First-principles data

MACE-MPA-0 (machine-learned potential) predicts that AgCa2Cu2 [C2/c] has a minimum optical phonon frequency ω_min at the Γ point (imaginary modes negative) of 69.09 1/cm.
MACE-MPA-0 (machine-learned potential) predicts that CoNi3 [R-3m] has a minimum optical phonon frequency ω_min at the Γ point (imaginary modes negative) of 106.2 1/cm.